Compound & Symmetry & Case & Functional & Result \\
\hline
monoclinic Sn2PN3 & P21 & - & GGA-PBEsol & density of states within about 0.4 eV of the Fermi energy 0.194 states/eV per atom \\
monoclinic HfZr2VN4 & Cm & +1.5% [100] uniaxial strain & GGA-PBEsol & calculated bandgap 0.00 eV \\
monoclinic Cd2Zn4STe2Se3 & Cm & -3% isotropic strain within the (001) plane & PET-MAD-S 1.6 (machine-learned potential) & total energy per atom referenced to zero strain 15.73 meV per atom; average in-plane stress (tensile positive) -3.309 GPa \\
tetragonal VCoGe & P4/nmm & - & r²SCAN & ρ 7.060 g/cc; ⟨dNN⟩ 2.381 angstrom \\
monoclinic CaSnAs2O8 & C2/m & - & r²SCAN & volume 13.6 A^3/atom \\
V10NbW & C2/m & C2/m order & HSE06 & calculated bandgap 0.00 eV \\
tetragonal SrPb2SnTe4 & P4/mmm & +1.5% [110]/[001] shear strain & HSE12 & calculated Eg^dir 1.197 eV \\
tetragonal YZr4O10 & I4/m & - & r²SCAN & density of states within about 0.4 eV of the Fermi energy 0.515 states/eV per atom \\
pyrochlore In2Ge2O7 & - & - & r²SCAN & average electron effective mass 0.22 m_0 \\
trigonal Mg6SeS2Te3 & P31m & +1% (0001) biaxial strain, out-of-plane dimension fixed & TASK & average electron effective mass 0.30 m_0 \\
Sr2TeI2 & R-3m & - & HSE06+D3 & volume 42.9 A^3/atom \\
orthorhombic Mg5TeSe4 & Immm & - & HSE06 & volume 21.5 A^3/atom \\